Calculated properties

rhombohedral zinc silicon nitride (space group R3m), under -1% of biaxial strain in the (0001) plane (on the ordered crystal's own axes) by GGA-PBE -> unit cell dimension a 3.055 Å, c-axis length 15.77 Å
tetragonal CdZnS2 (space group P-4m2) by GGA-PBEsol -> unit cell dimension a 3.932 Å, c-axis length 5.659 Å, theoretical density 4.592 g/cm3, ⟨dNN⟩ 2.382 Å, average distance from S to its 4 nearest neighbors 2.425 Å
Hf2TiN3 (space group P-3m1) by GGA-PBE -> unit cell dimension a 3.152 Å, c-axis length 15.36 Å
MgZnO2 (space group P3m1), Al substituting for Zn, 11.1% Al by r²SCAN -> unit cell dimension a 3.261 Å, c-axis length 5.141 Å, average distance from the dopant site to its 4 nearest neighbors 1.796 Å, volume change per atom 0.068 %